DFT results

We ran ωB97M-V//ωB97X-D3(BJ) on the gas-phase ion-pair formation e⁻ + ZnCl(hfac) → Zn(hfac)⁺ + Cl⁻ + e⁻ (hfac: hexafluoroacetylacetonato) (remark: not checked against measurements) and found that its 0 K thermochemical limit for the reaction is 8.69 eV.
We ran PBE0-D3(BJ)//ωB97X-D3(BJ) on the gas-phase dissociative electron attachment e⁻ + ZnEtCl → ZnCl + C2H5⁻ (remark: not checked against measurements) and found that its 0 K thermochemical limit for the reaction is 3.21 eV.
We ran PBE0-D3(BJ)//ωB97X-D3(BJ) on the WF4(NH2) + F⁻ channel of DEA to gaseous WF5(NH2) (remark: not checked against measurements) and found that its 0 K thermochemical limit for the reaction is 1.08 eV.
We ran PBE0-D3(BJ)//ωB97X-D3(BJ) on the gas-phase dissociative electron attachment e⁻ + WCl5(OMe2) → WCl4(OMe2) + Cl⁻ (remark: not checked against measurements) and found that its 0 K thermochemical limit for the reaction is -0.75 eV.
We ran CCSD(T)//ωB97X-D3(BJ) on the gas-phase dissociative ionization e⁻ + BBr3(SMe2) → BBr2(SMe2) + Br⁺ + 2 e⁻ (remark: not checked against measurements) and found that its 0 K thermochemical limit for the reaction is 15.60 eV.
When the gas-phase ion-pair formation e⁻ + BMe3(AsH3) → BMe2(AsH3)⁺ + CH3⁻ + e⁻ is calculated with B2GP-PLYP-D3(BJ)//ωB97X-D3(BJ) (remark: not checked against measurements), the 0 K thermochemical limit for the reaction is 9.25 eV.
We ran B2GP-PLYP-D3(BJ)//ωB97X-D3(BJ) on the gas-phase dissociative ionization e⁻ + CoCp(NH3) → Co(NH3) + Cp⁺ + 2 e⁻ (remark: not checked against measurements; a ground state's spin is unsure) and found that its 0 K thermochemical limit for the reaction is 12.14 eV.
When the gas-phase dissociative ionization e⁻ + GeH3(OH) → GeH2(OH)⁺ + H + 2 e⁻ is calculated with PBE0-D3(BJ)//ωB97X-D3(BJ) (remark: not checked against measurements), the 0 K thermochemical limit for the reaction is 10.93 eV.
When Cl atom elimination from CFClBr upon gas-phase electron capture to leave the CFBr⁻ anion is calculated with CCSD(T)//ωB97X-D3(BJ) (remark: not checked against measurements), the 0 K thermochemical limit for the reaction is 1.22 eV.
When the gas-phase dissociative ionization e⁻ + CoOBr → CoBr⁺ + O + 2 e⁻ is calculated with CCSD(T)//ωB97X-D3(BJ) (remark: not checked against measurements; a large triples correction), the 0 K thermochemical limit for the reaction is 12.96 eV.
We ran PBE0-D3(BJ)//ωB97X-D3(BJ) on the gas-phase dissociative electron attachment e⁻ + MnCp → Mn + Cp⁻ (remark: not checked against measurements) and found that its 0 K thermochemical limit for the reaction is 0.86 eV.
When the gas-phase dissociative ionization e⁻ + Mo(CO)3(CNMe) → Mo(CO)3⁺ + CNMe + 2 e⁻ (CNMe: methyl isocyanide) is calculated with B2GP-PLYP-D3(BJ)//ωB97X-D3(BJ) (remark: not checked against measurements), the 0 K thermochemical limit for the reaction is 10.14 eV.
We ran PBE0-D3(BJ)//ωB97X-D3(BJ) on the gas-phase dissociative electron attachment e⁻ + BHEt → BEt + H⁻ (remark: not checked against measurements) and found that its 0 K thermochemical limit for the reaction is 2.79 eV.
We ran PBE0-D3(BJ)//ωB97X-D3(BJ) on the gas-phase dissociative electron attachment e⁻ + HNEtMe → CH3NHCHCH3 + H⁻ (parent molecule: ethylmethylamine) (remark: not checked against measurements) and found that its 0 K thermochemical limit for the reaction is 3.07 eV.
When the electron-induced dipolar dissociation of gaseous SiF(OSiH3) into F⁻ and Si(OSiH3)⁺ is calculated with B2GP-PLYP-D3(BJ)//ωB97X-D3(BJ) (remark: not checked against measurements), the 0 K thermochemical limit for the reaction is 9.32 eV.
We ran r2SCAN-D4//ωB97X-D3(BJ) on the dissociative (e,2e) reaction of gas-phase PdCl leading to Cl⁺ and atomic Pd (remark: not checked against measurements) and found that its 0 K thermochemical limit for the reaction is 16.26 eV.
When the gas-phase dissociative ionization e⁻ + MoO2(NMe2) → MoO2 + NMe2⁺ + 2 e⁻ is calculated with r2SCAN-D4//ωB97X-D3(BJ) (remark: not checked against measurements; a ground state's spin is unsure; the ion is taken intact, though it has a lower isomer), the 0 K thermochemical limit for the reaction is 12.39 eV.
When the gas-phase dissociative ionization e⁻ + AlCpH2 → AlCpH⁺ + H + 2 e⁻ is calculated with B2GP-PLYP-D3(BJ)//ωB97X-D3(BJ) (remark: not checked against measurements), the 0 K thermochemical limit for the reaction is 8.59 eV.
We ran B2GP-PLYP-D3(BJ)//ωB97X-D3(BJ) on the gas-phase dissociative electron attachment e⁻ + ScMe3 → ScMe2 + CH3⁻ (remark: not checked against measurements) and found that its 0 K thermochemical limit for the reaction is 2.91 eV.
We ran ωB97M-V//ωB97X-D3(BJ) on the gas-phase dissociative ionization e⁻ + SiMe3I → SiMe2I⁺ + CH3 + 2 e⁻ (remark: not checked against measurements) and found that its 0 K thermochemical limit for the reaction is 10.48 eV.
We ran ωB97M-V//ωB97X-D3(BJ) on the gas-phase dissociative electron attachment e⁻ + Si(vinyl) → Si⁻ + C2H3 (remark: not checked against measurements) and found that its 0 K thermochemical limit for the reaction is 2.24 eV.
When the gas-phase ion-pair formation e⁻ + PMe2Ph → PMePh⁺ + CH3⁻ + e⁻ is calculated with r2SCAN-D4//ωB97X-D3(BJ) (remark: not checked against measurements), the 0 K thermochemical limit for the reaction is 10.05 eV.
We ran r2SCAN-D4//ωB97X-D3(BJ) on F atom elimination from AlF(NH2)2 upon gas-phase electron capture to leave the Al(NH2)2⁻ anion (remark: not checked against measurements) and found that its 0 K thermochemical limit for the reaction is 5.86 eV.
When the gas-phase dissociative electron attachment e⁻ + SrCl → Sr + Cl⁻ is calculated with CCSD(T)//ωB97X-D3(BJ) (remark: not checked against measurements), the 0 K thermochemical limit for the reaction is 0.63 eV.